First-principles data

We ran HSEsol on the (001) surface of V2Al3 (P4132) (10.0 Å film) and found that its workfunction is 4.25 eV.
When the (110) surface of Ti4TaRu3Al2 (P4mm) (4.3 Å film) is calculated with HSE06, the workfunction is 4.26 eV.
When a (110)-oriented surface of RhNb (Pmma) (6.5 Å film) is calculated with PBEsol, the workfunction is 4.04 eV.
When a (11-20)-oriented surface of AuYSi (P-6m2) (10.7 Å film) is calculated with HSE06 (remark: doubtful), the workfunction is 4.13 eV.
We ran r2SCAN on As_Se (next to 1 Ta and 2 W) in a sheet of WTaS2Se2 (1 in 12) (remark: doubtful) and found that its workfunction is 5.83 eV.
We ran r2SCAN on the (100) surface of SrIrNiSb2 (P4/nmm) (11.4 Å film) and found that its workfunction is 3.96 eV.
When a sheet of PtV2Te6 (C2/m) (1 layer) is calculated with HSE06+D3(BJ), the workfunction is 5.35 eV.
We ran r2SCAN on a (11-20)-oriented surface of Ti4SiC2S (P-6m2) (4.6 Å film) and found that its workfunction is 3.68 eV.
We ran LDA on a two-dimensional crystal of Ta2CSeTe (P3m1) (1 layer) (remark: doubtful) and found that its workfunction is 5.26 eV.
We ran optB88-vdW on the (100) surface of CaCuAl (I4/mmm) (4.3 Å film) and found that its workfunction is 3.22 eV.
We ran HSE06 on a (110)-oriented surface of PdCo2Fe3 (P4/mmm) (3.8 Å film) and found that its workfunction is 4.89 eV.
We ran HSE06 on a (110)-oriented surface of InCuAgSc (F-43m) (9.2 Å film) and found that its workfunction is 4.11 eV.
When the (100) surface of LaSnSe (I4/mmm) (6.3 Å film) is calculated with HSE06, the workfunction is 3.90 eV.
We ran rMS-RPBEl on the (11-20) surface of SrZrPI (R3m) (6.0 Å film) and found that its workfunction is 2.17 eV.
When a (001)-oriented surface of rock-salt uranium arsenide (17.1 Å film) is calculated with PBEsol, the workfunction is 3.70 eV.
We ran MS-PBEl on a (101)-oriented film of Ga2PdSc3 (about 9 Å thick ({310} on the underlying cubic axes), with Al for the outermost Ga) and found that its workfunction is 3.35 eV.
When the (10-10) surface of Cs2BiF6 (P-3m1) (11.2 Å film) is calculated with r2SCAN, the workfunction is 5.11 eV.
We ran HSE06 on a (010)-oriented surface of TaAs2 (tantalum diarsenide) (C2/m) (5.1 Å film) and found that its workfunction is 4.59 eV.
When a (100)-oriented surface of CuNi2Co (I4/mmm) (5.2 Å film) is calculated with r2SCAN, the workfunction is 4.74 eV.
We ran v2-sregTM on a (110)-oriented film of SnBeSb2 (about 11 Å thick (on the ordered crystal's own axes), with Bi for the outermost Sb) and found that its workfunction is 4.27 eV.
We ran HSE06 on a (110)-oriented surface of Zn4Pt5W (P4/mmm) (5.9 Å film) and found that its workfunction is 4.76 eV.
When a (11-20)-oriented surface of ordered YTe0.5S0.5 (R3m) (5.9 Å film) is calculated with r2SCAN+rVV10, the workfunction is 3.16 eV.
When the (110) surface of TiPd2In (Fm-3m) (6.7 Å film) is calculated with PBEsol, the workfunction is 4.37 eV.
We ran HISS on a (11-20) film of SrAgCu (about 11 Å thick, with Pd for the outermost Ag) and found that its workfunction is 3.08 eV.